Compound & Case & Theory & Shortest Al-Ru bond distance [Å] & Longest Al–Ru bond length [Å] & Smallest bonded Al–Al distance [Å] & Largest bond length d(Al–Al) [Å] & Interatomic distance of the Al-N bond (substrate to adsorbate) [Å] \\
\hline
bare RuAl (110) substrate & surface Al atom (bonded to 6 Ru and 3 Al, and to N of the adsorbate; 0.1 Å above the adsorbate-free surface's top heavy atom) beside intact adsorbed NH, coverage 1.00 × 10¹⁴ cm⁻² & r²SCAN+rVV10 & 2.51 & 2.75 & 2.89 & 2.99 & 1.87 \\